Formula; Theory; N(E) within ~0.2 eV of EF [states/eV per atom]; E − E(I4/mmm) [meV per atom]
hcp tin; PBEsol; 0.508; 5.70